Simulation summary

At the r2SCAN level, Y3BiTe2 [C2/m] shows an a-axis length of 7.624 angstrom, a lattice parameter b of 13.15 angstrom, a c lattice constant of 4.411 angstrom, a density of 6.726 g/cm3, an average nearest-neighbor distance of 3.106 angstrom and an average distance from Y to its 6 nearest neighbors of 3.110 angstrom.

According to r2SCAN, substitutional zinc on the copper site (ZnCu) (next to 4 As and 6 Cu) in As2CaCu4 [R-3m, #166] (1/16 substitution) has an a-axis length of 4.115 angstrom, a c lattice constant of 22.81 angstrom, a doped-site bond distance d_avg, averaged over the 10 nearest neighbours of 2.639 angstrom and an atomic volume change ΔΩ/Ω_0 of 0.493 %.

According to r2SCAN, CoCu2Pt [I-4m2, #119] has an a-axis length of 3.696 angstrom, a c lattice constant of 7.324 angstrom, a density of 12.65 g/cm3, an average nearest-neighbor distance of 2.602 angstrom and a shortest nearest-neighbor distance of 2.602 angstrom.

At the r2SCAN level, In6Ni [P4/mmm, #123] shows an a-axis length of 4.446 angstrom and a c lattice constant of 8.268 angstrom.

According to r2SCAN, Nb substituting for V in Ta5VSn2 [P-4m2] (1 in 4) has an a-axis length of 5.278 angstrom, a c lattice constant of 5.214 angstrom, a doped-site bond distance d_avg, averaged over the 14 nearest neighbours of 3.079 angstrom and an atomic volume change ΔΩ/Ω_0 of 0.716 %.

According to r2SCAN, Sc3GaN4 [Pmmm] has an a-axis length of 3.135 angstrom, a lattice parameter b of 4.469 angstrom and a c lattice constant of 12.50 angstrom.

According to r2SCAN, Mg2Pd2Sc [P-3m1, #164] has an a-axis length of 4.522 angstrom and a c lattice constant of 5.496 angstrom.

According to PBEsol, a (100) film of HfCuSi2 (about 7 Å thick) has an a-axis length of 3.655 angstrom, a lattice parameter b of 8.851 angstrom, an average nearest-neighbor distance of 2.445 angstrom and a z_max − z_min of the atomic positions of 5.705 angstrom.

According to r2SCAN, BaRuY3 [P63/mmc, #194] has an a-axis length of 7.907 angstrom, a c lattice constant of 6.255 angstrom, a density of 4.953 g/cm3, an average nearest-neighbor distance of 2.963 angstrom and a shortest nearest-neighbor distance of 2.729 angstrom.

At the r2SCAN level, substitutional chromium on the tantalum site (CrTa) in hexagonal NTa2 [P-31m, #162] (1/18 substitution) shows an a-axis length of 5.270 angstrom, a c lattice constant of 4.918 angstrom, a doped-site bond distance d_avg, averaged over the 3 nearest neighbours of 2.089 angstrom and an atomic volume change ΔΩ/Ω_0 of -0.972 %.

According to r2SCAN, substitutional germanium on the silicon site (GeSi) (site 1 of 2) in C2SiTa [Cm, #8] (1/12 substitution) has an a-axis length of 11.06 angstrom, a lattice parameter b of 3.258 angstrom, a c lattice constant of 6.156 angstrom, a doped-site bond distance d_avg, averaged over the 4 nearest neighbours of 1.988 angstrom and an atomic volume change ΔΩ/Ω_0 of 0.602 %.

At the r2SCAN level, GeIrNi7Si7 [Pm, #6] shows an a-axis length of 5.194 angstrom, a lattice parameter b of 3.358 angstrom and a c lattice constant of 11.39 angstrom.

According to PBEsol, substitutional strontium on the lanthanum site (SrLa) (9-fold site) in Al2La3O7 [I4/mmm, #139] (1/12 substitution) has an a-axis length of 3.757 angstrom, a c lattice constant of 20.01 angstrom, a doped-site bond distance d_avg, averaged over the 9 nearest neighbours of 2.627 angstrom and an atomic volume change ΔΩ/Ω_0 of -0.186 %.

At the r2SCAN level, substitutional gallium on the silicon site (GaSi) (site 1 of 4) in C3Si2Ti [Cm, #8] (1/16 substitution) shows an a-axis length of 16.67 angstrom, a lattice parameter b of 3.185 angstrom, a c lattice constant of 5.102 angstrom, a doped-site bond distance d_avg, averaged over the 4 nearest neighbours of 2.046 angstrom and an atomic volume change ΔΩ/Ω_0 of 0.725 %.

According to r2SCAN, PbSe2Sn2Te [P21, #4] has an a-axis length of 6.444 angstrom, a lattice parameter b of 6.382 angstrom and a c lattice constant of 9.857 angstrom.

According to r2SCAN, CrMoO6V2 [R3, #146] (remark: not the ground state; doubtful) has an a-axis length of 5.026 angstrom and a c lattice constant of 14.09 angstrom.

At the r2SCAN level, substitutional hafnium on the tantalum site (HfTa) in wolframite-type O4ScTa [P2/c, #13] (25% Hf substitution) shows an a-axis length of 4.834 angstrom, a lattice parameter b of 5.702 angstrom, a c lattice constant of 5.155 angstrom, a doped-site bond distance d_avg, averaged over the 6 nearest neighbours of 2.087 angstrom and an atomic volume change ΔΩ/Ω_0 of 1.657 %.

According to PBEsol, Ba3LaO12Ti4 [P4/mmm, #123] has an a-axis length of 5.598 angstrom and a c lattice constant of 7.886 angstrom.

According to PBEsol, substitutional aluminum on the cadmium site (AlCd) in CdSe3Zn2 [P3m1, #156] (1/4 substitution) has an a-axis length of 4.080 angstrom, a c lattice constant of 10.08 angstrom, a doped-site bond distance d_avg, averaged over the 4 nearest neighbours of 2.430 angstrom and an atomic volume change ΔΩ/Ω_0 of -0.183 %.

According to r2SCAN, Be4FeSi [F-43m] has an a-axis length of 5.810 angstrom.

At the r²SCAN+rVV10 level, MoS2Se2Ta [P3m1, #156] shows an a-axis length of 3.316 angstrom and a c lattice constant of 25.35 angstrom.

According to r2SCAN, Li substituting for Ag (next to 10 Ag and 2 Pt) in PtAg8 [I4/mmm] (1 in 24) has an a-axis length of 8.626 angstrom, a c lattice constant of 4.080 angstrom, a doped-site bond distance d_avg, averaged over the 12 nearest neighbours of 2.857 angstrom and an atomic volume change ΔΩ/Ω_0 of -0.629 %.

At the r2SCAN level, substitutional lutetium on the lanthanum site (LuLa) (8-fold site) in La3Pd2Sn4 [C2/m, #12] (1/12 substitution) shows an a-axis length of 11.66 angstrom, a lattice parameter b of 4.688 angstrom, a c lattice constant of 8.984 angstrom, a doped-site bond distance d_avg, averaged over the 8 nearest neighbours of 3.356 angstrom and an atomic volume change ΔΩ/Ω_0 of -0.948 %.

At the r2SCAN level, Y2CuGa [P4/mmm] shows an a-axis length of 3.485 angstrom, a c lattice constant of 7.199 angstrom, a density of 5.910 g/cm3, an average nearest-neighbor distance of 3.032 angstrom and a shortest nearest-neighbor distance of 3.012 angstrom.

According to r2SCAN, ThZn4 [I4/mmm, #139] has an a-axis length of 4.264 angstrom and a c lattice constant of 10.16 angstrom. When it is measured, a = 4.273, c = 10.309 Å (body-centred tetragonal).

At the r2SCAN level, Fe4GaSc [F-43m, #216] shows an a-axis length of 6.916 angstrom.

At the PBEsol level, substitutional bismuth on the germanium site (BiGe) in GaGeMn [P4/nmm, #129] (1/8 substitution) shows an a-axis length of 3.940 angstrom, a c lattice constant of 5.767 angstrom, a doped-site bond distance d_avg, averaged over the 9 nearest neighbours of 2.785 angstrom and an atomic volume change ΔΩ/Ω_0 of 3.520 %.

According to r2SCAN, Zr2S3 [P-31c] has an a-axis length of 6.267 angstrom and a c lattice constant of 12.40 angstrom.

According to r2SCAN, substitutional hafnium on the aluminum site (HfAl) (11-fold site) in Al3Cu2 [P-3m1, #164] (1/27 substitution) has an a-axis length of 4.115 angstrom, a c lattice constant of 5.038 angstrom, a doped-site bond distance d_avg, averaged over the 11 nearest neighbours of 2.800 angstrom and an atomic volume change ΔΩ/Ω_0 of 1.523 %.

At the r2SCAN level, HfSc14Ti [Amm2, #38] shows an a-axis length of 10.26 angstrom, a lattice parameter b of 6.561 angstrom and a c lattice constant of 11.44 angstrom.

At the r2SCAN level, substitutional strontium on the potassium site (SrK) (site 1 of 2) in K2PbSe4Zr [P2/m, #10] (1/8 substitution) shows an a-axis length of 7.443 angstrom, a lattice parameter b of 4.153 angstrom, a c lattice constant of 7.770 angstrom, a doped-site bond distance d_avg, averaged over the 6 nearest neighbours of 3.291 angstrom and an atomic volume change ΔΩ/Ω_0 of -1.537 %.

According to r2SCAN, Hg3MgSe2Te2 [Cmm2, #35] has an a-axis length of 8.963 angstrom, a lattice parameter b of 8.982 angstrom and a c lattice constant of 6.304 angstrom.